low-density amorphous InGaZnO₄ (5.53 g/cm³), O atom (bonded to 2 In and 2 Zn at 1.94 to 2.32 Å), defect-free, melt-quenched sample 4 by HSE06 on r2SCAN geometries (remark: such values missed their lab check; a learned potential made the glass; the sign means little, as η is near 1) → ¹⁷O quadrupole coupling constant (C_Q) 1.08 MHz
alpha-quartz SiO2 in P3221, vacancy of O next to a vacancy of Si, net spin 0 μB at charge +2 and 1 μB at charge +1, in a metastable form at charge +1 by HSE06 (remark: one charge is never the lowest (negative U); an unsure charge correction) → ΔQ (+2/+1) 3.46 amu^½ Å, maximum displacement of any atom between the q = +2 and q = +1 geometries 0.49 angstrom
reaction CH3C(CH2)CHC(CH2)(CH3)O* → dmpd* + O* on Ru(10-15), dmpd: 2,4-dimethylpentadienyl by optB88-vdW//rev-vdW-DF2 (remark: the same calculation in rev-vdW-DF2 missed its lab check) → E_TS − E_IS, with the adsorbed reactant as initial state 0.53 eV